Computed values

- Na5RbAs2 (Immm), (0 1 0) surface plane, 13.4 Å film: DFT-r2SCAN γ_surf 0.29 J/m^2
- ZnPdLa2 (P2_1/m), Ga substitutional on Zn, 1 in 8: r2SCAN+SOC electronic density of states near the Fermi level (within about 0.4 eV) 0.908 states/eV per atom
- GaIn2PAs2 (P3m1), neutral Ga-site vacancy (next to 3 As and 1 P), 48-atom cell, from the pure elements: DFT (LDA) (remark: doubtful: it includes the strain energy of another functional's geometry) formation energy E_f 3.59 eV
- AlWO4 (C2/m): DFT-HSE06 computed maximum bandgap in the neighbourhood of the Fermi energy 2.341 eV, computed energy of the lowest unoccupied state relative to the highest occupied state 2.341 eV
- HfRuRhIn (F-43m), neutral Hf vacancy, 32-atom cell, from the pure elements: DFT-PBEsol formation energy E_f 4.99 eV
- Ag3BrI2 (Imm2): r2SCAN+SOC computed minimum direct energy gap 1.523 eV
- Sr2Te3Se3 (Cm): DFT-r2SCAN volume 29.5 Å^3/atom
- AlLuH4F2 (I4/mmm): DD-r2SCANH computed E_g 5.55 eV